Within rev-vdW-DF2, the reaction Ru(chd)(CO)3* → Ru(chd)(CO)2* + CO* on Ru(0001) precovered with 7.5 NH per nm² (1.59 nm² cell, chd: 1,3-cyclohexadiene) (remark: this method missed its lab check on clean surfaces' barriers; the top lies below the separated reactants or products) is found to have an activation barrier from the adsorbed reactant of -0.01 eV, an energy of the transition state relative to the gas-phase reactant of -2.92 eV and an energy of the transition state less that on the clean surface, both relative to the gas of 0.61 eV.
the decomposition step of surface-bound cyclic C(CHCH<sub>3</sub>)CHCH(O)CHCHCH to cyclic C(CHCH<sub>2</sub>)CHCH(O)CHCHCH plus adsorbed H on Mo(111) was studied in r²SCAN+rVV10//rev-vdW-DF2 (remark: the same calculation in rev-vdW-DF2 missed its lab check), where its activation barrier from the adsorbed reactant equals 0.30 eV.
Within optB88-vdW//rev-vdW-DF2, the reaction IrO(Me-amd)* → IrO* + Me-amd* on Ir(111) (Me-amd: N,N'-dimethylacetamidinate) (remark: the same calculation in rev-vdW-DF2 missed its lab check) is found to have an activation barrier from the adsorbed reactant of 0.11 eV.
Within optB88-vdW//rev-vdW-DF2, the reaction Mo(N(CH3)2)2* → Mo(CH3NCH2)(N(CH3)2)* + H* on Si-terminated tetragonal MoSi2(112) (remark: the same calculation in rev-vdW-DF2 missed its lab check; the barrier may be too low, as DFT didn't follow the whole path) is found to have an activation barrier from the adsorbed reactant of 0.72 eV.
the bond-breaking step HCO* → CH* + O* on carbon-precovered rhodium (111), 4.0 C nm⁻² (surface cell area 1.01 nm²) was studied in rev-vdW-DF2 (remark: this method missed its lab check on clean surfaces' barriers; the layer rearranges into a higher form than its reference, and a lower one may exist), where its activation barrier from the adsorbed reactant equals 1.55 eV, its reverse activation barrier from the separately adsorbed products equals 1.55 eV and its energy of the transition state less that on the clean surface, both relative to the gas equals 0.48 eV.
Within RPBE//rev-vdW-DF2, the reaction CH2NCH* → CH2NC* + H* on Ni/Si-terminated NiSi(010) (axes b < a < c) is found to have an activation barrier from the adsorbed reactant of 1.24 eV.
Within rev-vdW-DF2, the reaction Al(CH3CH(CH2)CH3)(iPr-amd)* → Al(iPr-amd)* + CH3CH(CH2)CH3* on Al/Co-terminated CoAl(110) (iPr-amd: N,N'-diisopropylacetamidinate) (remark: this method missed its lab check) is found to have an activation barrier from the adsorbed reactant of 0.10 eV.